First-principles data

Formula, Space group, Functional, Result
Na2TlPO4, I-42m, SevenNet-l3i5+D3(BJ) (machine-learned potential), bulk modulus 54 GPa
Cd2Be2S3Se, R3m, sX-LDA, calculated band gap 2.23 eV
trigonal ZnAl₂SnO₆, P-3m1, MACE-MPA-0+D3(BJ) (machine-learned potential), lowest optical phonon at the zone centre (negative if imaginary) 61.79 cm⁻¹
cubic ordered Ba₀.₅Sr₀.₅FeC₃, Fm-3m, GGA-PBEsol, density 5.766 g/cm³; mean distance to the nearest neighbour 2.106 Å; lattice constant a 7.779 Å; mean distance from the C site to its 2 nearest neighbours 1.945 Å